First-principles data

We ran DFT-r2SCAN on Se incorporated on the B sublattice in hexagonal rhenium diboride in #194 (1 of 16 replaced) and found that its substitutional energy is 5.24 eV.